First-principles data

Q: What does r2SCAN give for the (110) surface of ZnIn2SnN4 (space group I-42m)?
A: The ionization energy (IE) calculated with a semilocal XC functional is 5.50 eV and the electron affinity χ from a semilocal functional is 5.39 eV.